Computed values

With HSE, we obtain for Ge4Re3Te3 (space group Im-3m) a calculated smallest direct gap of 1.14 eV.
Calculations on monoclinic Ga4InN5 (space group P21) with HSE yield a calculated smallest direct gap of 2.55 eV, a calculated density of 6.37 g/cm3 and an E_hull (compound itself excluded from the hull) of 30 meV/atom. In experiments on In0.20Ga0.80N (alloy, P63mc), the band gap is 2.4 eV (film, 298 K, n-type, corrected for Fermi energy using interpolated electron mass, resonant Raman scattering).
Calculations on cubic CF4 (space group I-43m) with HSE yield a calculated smallest direct gap of 12.39 eV.
With HSE, we obtain for BaBi (space group P-62m) a calculated smallest direct gap of 0.88 eV.
Calculations on orthorhombic V4HfO12 (space group Pbcn) with HSE yield a calculated smallest direct gap of 4.12 eV.
Calculations on orthorhombic SnSbP (space group Pbam) with HSE yield a calculated smallest direct gap of 0.94 eV.
With r²SCAN, we obtain for monoclinic TiHfO4 (space group C2/c) a calculated smallest direct gap of 3.68 eV.
With HSE, we obtain for BiGeTe3 (space group Cmc21) a calculated smallest direct gap of 0.88 eV.
With r2SCAN+U, we obtain for Fe6O7 (space group P21/c) a calculated smallest direct gap of 1.03 eV.
Calculations on monoclinic As2Te3 (space group P21/c) with HSE yield a calculated smallest direct gap of 1.06 eV. Experiment gives it a band gap of 1.0 eV.
Calculations on monoclinic YLiGe2Se4 (space group Cm) with r²SCAN yield a calculated smallest direct gap of 0.95 eV.
With HSE, we obtain for orthorhombic NiWLi2Na4As4 (space group I222) a calculated smallest direct gap of 1.07 eV.